{"compound": "AgCuAl2S4", "space_group": "I-42m, No. 121", "method": "r2SCAN meta-GGA", "strongest IR peak position [cm-1]": 411, "IIR of the strongest band [km/mol]": 1298, "combined IR intensity of all vibrational modes [km/mol]": 2757, "largest ωLO among the polar modes [cm-1]": 495}
{"compound": "RbVO(PO4)", "space_group": "P2_12_12_1, No. 19", "method": "r2SCAN+U and HSE06", "strongest IR peak position [cm-1]": 1038, "IIR of the strongest band [km/mol]": 946, "combined IR intensity of all vibrational modes [km/mol]": 4834, "largest ωLO among the polar modes [cm-1]": 1172}
{"compound": "Mg2Zr5O12", "space_group": "P-1", "method": "r2SCAN meta-GGA", "strongest IR peak position [cm-1]": 419, "IIR of the strongest band [km/mol]": 2221, "combined IR intensity of all vibrational modes [km/mol]": 20967, "largest ωLO among the polar modes [cm-1]": 761}
{"compound": "Ca5V3O12F", "space_group": "P-1, No. 2", "method": "r2SCAN meta-GGA", "strongest IR peak position [cm-1]": 824, "IIR of the strongest band [km/mol]": 2815, "combined IR intensity of all vibrational modes [km/mol]": 14001, "largest ωLO among the polar modes [cm-1]": 937}
{"compound": "BaYAgTe3", "space_group": "Cmcm, No. 63", "method": "r2SCAN+rVV10 and r2SCAN", "strongest IR peak position [cm-1]": 118, "IIR of the strongest band [km/mol]": 371, "combined IR intensity of all vibrational modes [km/mol]": 1119, "largest ωLO among the polar modes [cm-1]": 180}
{"compound": "Cs3MnO3", "space_group": "P-1, No. 2", "method": "PBEsol+U", "strongest IR peak position [cm-1]": 483, "IIR of the strongest band [km/mol]": 1064, "combined IR intensity of all vibrational modes [km/mol]": 3297, "largest ωLO among the polar modes [cm-1]": 599}
{"compound": "CuInW2O8", "space_group": "C2/c, No. 15", "method": "r2SCAN meta-GGA", "strongest IR peak position [cm-1]": 745, "IIR of the strongest band [km/mol]": 2682, "combined IR intensity of all vibrational modes [km/mol]": 12478, "largest ωLO among the polar modes [cm-1]": 853}
{"compound": "BaTe2F10", "space_group": "C2/c, No. 15", "method": "r2SCAN+rVV10 and r2SCAN", "strongest IR peak position [cm-1]": 418, "IIR of the strongest band [km/mol]": 533, "combined IR intensity of all vibrational modes [km/mol]": 3946, "largest ωLO among the polar modes [cm-1]": 628}
{"compound": "antarcticite (CaCl2·6H2O)", "method": "r2SCAN+rVV10 and r2SCAN", "strongest IR peak position [cm-1]": 3526, "IIR of the strongest band [km/mol]": 5050, "combined IR intensity of all vibrational modes [km/mol]": 16557, "largest ωLO among the polar modes [cm-1]": 3668}
{"compound": "Ag2FeSnS4", "space_group": "I-42m, No. 121", "method": "r2SCAN and PBEsol+U", "strongest IR peak position [cm-1]": 315, "IIR of the strongest band [km/mol]": 639, "combined IR intensity of all vibrational modes [km/mol]": 1472, "largest ωLO among the polar modes [cm-1]": 334}
{"compound": "Ni2V2O7", "space_group": "P2_1/c, No. 14", "method": "r2SCAN+U and HSE06", "strongest IR peak position [cm-1]": 792, "IIR of the strongest band [km/mol]": 1866, "combined IR intensity of all vibrational modes [km/mol]": 8919, "largest ωLO among the polar modes [cm-1]": 1000}
{"compound": "ScNbO4", "space_group": "C2/c", "method": "r2SCAN meta-GGA", "strongest IR peak position [cm-1]": 564, "IIR of the strongest band [km/mol]": 1388, "combined IR intensity of all vibrational modes [km/mol]": 7981, "largest ωLO among the polar modes [cm-1]": 851}
{"compound": "PrSbO4", "space_group": "P21/c", "method": "r2SCAN meta-GGA", "strongest IR peak position [cm-1]": 343, "IIR of the strongest band [km/mol]": 843, "combined IR intensity of all vibrational modes [km/mol]": 5010, "largest ωLO among the polar modes [cm-1]": 773}
{"compound": "isokite (CaMg(PO4)F)", "method": "r2SCAN meta-GGA", "strongest IR peak position [cm-1]": 997, "IIR of the strongest band [km/mol]": 811, "combined IR intensity of all vibrational modes [km/mol]": 4481, "largest ωLO among the polar modes [cm-1]": 1117}
{"compound": "CuAuIn2S4", "space_group": "Fmm2, No. 42", "method": "r2SCAN meta-GGA", "strongest IR peak position [cm-1]": 286, "IIR of the strongest band [km/mol]": 693, "combined IR intensity of all vibrational modes [km/mol]": 1810, "largest ωLO among the polar modes [cm-1]": 352}
{"compound": "TaSbF10", "space_group": "P-1, No. 2", "method": "r2SCAN+rVV10 and r2SCAN", "strongest IR peak position [cm-1]": 655, "IIR of the strongest band [km/mol]": 461, "combined IR intensity of all vibrational modes [km/mol]": 2620, "largest ωLO among the polar modes [cm-1]": 773}
{"compound": "Ba2FeGe2O7", "space_group": "P-42_1m, No. 113", "method": "r2SCAN+U and HSE06", "strongest IR peak position [cm-1]": 307, "IIR of the strongest band [km/mol]": 1512, "combined IR intensity of all vibrational modes [km/mol]": 6370, "largest ωLO among the polar modes [cm-1]": 845}
{"compound": "Ba2GeO4", "space_group": "Pnma, No. 62", "method": "r2SCAN meta-GGA", "strongest IR peak position [cm-1]": 657, "IIR of the strongest band [km/mol]": 542, "combined IR intensity of all vibrational modes [km/mol]": 3819, "largest ωLO among the polar modes [cm-1]": 757}
{"compound": "KNaNbOF5", "space_group": "Pna2_1, No. 33", "method": "r2SCAN meta-GGA", "strongest IR peak position [cm-1]": 536, "IIR of the strongest band [km/mol]": 474, "combined IR intensity of all vibrational modes [km/mol]": 2594, "largest ωLO among the polar modes [cm-1]": 959}
{"compound": "CuC3N3H4Cl", "space_group": "P-1, No. 2", "method": "r2SCAN+rVV10 and r2SCAN", "strongest IR peak position [cm-1]": 1195, "IIR of the strongest band [km/mol]": 153, "combined IR intensity of all vibrational modes [km/mol]": 1015, "largest ωLO among the polar modes [cm-1]": 3260}
{"compound": "Rb4PbO4", "space_group": "P-1, No. 2", "method": "r2SCAN meta-GGA", "strongest IR peak position [cm-1]": 488, "IIR of the strongest band [km/mol]": 531, "combined IR intensity of all vibrational modes [km/mol]": 3031, "largest ωLO among the polar modes [cm-1]": 565}
{"compound": "MgZnGeO4", "space_group": "P4_122, No. 91", "method": "r2SCAN meta-GGA", "strongest IR peak position [cm-1]": 469, "IIR of the strongest band [km/mol]": 1338, "combined IR intensity of all vibrational modes [km/mol]": 4339, "largest ωLO among the polar modes [cm-1]": 738}
{"compound": "M'-EuTaO4", "method": "r2SCAN and HSE06", "strongest IR peak position [cm-1]": 628, "IIR of the strongest band [km/mol]": 1375, "combined IR intensity of all vibrational modes [km/mol]": 6524, "largest ωLO among the polar modes [cm-1]": 833}
{"compound": "MgCr5S8", "space_group": "I-4m2, No. 119", "method": "r2SCAN+U and HSE06", "strongest IR peak position [cm-1]": 321, "IIR of the strongest band [km/mol]": 1019, "combined IR intensity of all vibrational modes [km/mol]": 4008, "largest ωLO among the polar modes [cm-1]": 412}